Formula; System; Method; Remark; ΔE‡ relative to the separated reactants [eV]; ΔETS, inhibited minus uninhibited surface, each at its best site [eV]
bare TiN(100); "reaction MoO2Cl2 → MoO2Cl* + Cl* at a full inhibitor layer of butanoic acid (bound by nPrCOOH → C4H7O2* + ½ H2; 5.6 per nm²), 1.78 nm² cell"; optB88-vdW//r2SCAN+rVV10; "not checked against measurements; from a constrained structure, not a true saddle; its electronic state is in doubt"; 2.39; 5.88
monoclinic HfO2(-111) hydroxylated to 2.3 OH/nm² at terminal sites and 2.3 OH/nm² at bridging sites; "reaction O-H* + MoO2Cl2 → O-MoO2Cl* + HCl at a full inhibitor layer of butanethiol (bound by BuSH + OH* → C4H9S* + H2O; 3.8 per nm²), surface cell area 1.31 nm²"; HSE06-D3(BJ)//r2SCAN+rVV10; "not checked against measurements; from a constrained structure, not a true saddle; the inhibitors move aside, over an unknown barrier; the products lie above the transition state"; 0.02; 2.01
clean (0001) surface of ruthenium; "reaction Ru(tmm)(CO)3 → C7H5O3Ru* + H* (by C-H scission; Ru(tmm)(CO)3 = tricarbonyl(trimethylenemethane)ruthenium) at a full inhibitor layer of FC6H4NH2 (bound by FC6H4NH2 → C6H5NF* + ½ H2; 2.5 per nm²), surface cell area 1.57 nm²"; r2SCAN+rVV10; "not checked against measurements; the top may be a constrained point on the way into the layer"; 0.80; 4.43
clean (110) surface of tungsten; "reaction SiH2(NEt2)2 → SiH(NEt2)2* + H* (SiH2(NEt2)2 = bis(diethylamino)silane) at a full inhibitor layer of butanethiol (bound by BuSH → C4H9S* + ½ H2; 6.1 per nm²), less one molecule per cell,, surface cell area 1.48 nm²"; r2SCAN+rVV10; "not checked against measurements; the inhibitors move aside, over an unknown barrier; the reference layer relaxed to a lower form; the top may be a constrained point on the way into the layer"; 2.59; 6.54
clean (111) surface of copper; "reaction SiH3(NSi2H6) → SiH3* + NSi2H6* at a full inhibitor layer of aniline (bound by aniline → C6H6N* + ½ H2; 5.4 per nm²), surface cell area 1.48 nm²"; r2SCAN+rVV10; "not checked against measurements; the top may be a constrained point on the way into the layer"; 4.36; 4.86